| Compound | Symmetry | Case | Theory | Remark | Formation energy E_f [eV] |
|---|---|---|---|---|---|
| aluminum antimonide (AlSb) | - | neutral Al-on-Sb antisite defect, 32-atom cell, Al-rich | DFT (PBEsol) | doubtful | 2.06 |
| In3GaSe2S2 | P3m1 | neutral Se vacancy (site 2 of 2), under +1.5% of biaxial strain in the (0001) plane, 32-atom cell, from the pure elements | PBE+D3(BJ) | - | 2.16 |
| Au1 Sn1 Y1 | No. 186 | neutral Au vacancy, 36-atom cell, from the pure elements | DFT (r2SCAN) | - | 1.56 |
| Ir6 Ru1 | No. 12 | neutral Ir vacancy (next to 9 Ir and 3 Ru), 28-atom cell, Ru-rich | PW91 | doubtful: it includes the strain energy of another functional's geometry | 1.93 |